Simulation summary

We ran LDA on neutral $\mathrm{Va_{As}}$ (next to 3 Ga and 1 In) in In$_5$Ga$_2$P$_5$As$_2$ in Cm, No. 8 (supercell size: 42 atoms, reference: pure elements) (remark: doubtful: it includes the strain energy of another functional's geometry) and found that its E$_{form}$ is 3.22 eV.